According to SCAN, Ca6Al3GaAs8 in P1 (remark: doubtful: it includes the strain energy of another functional's geometry) has an energy of mixing from Ca3Al2As4 and Ca3Ga2As4 in the C2/c structure of 0.007 meV/atom.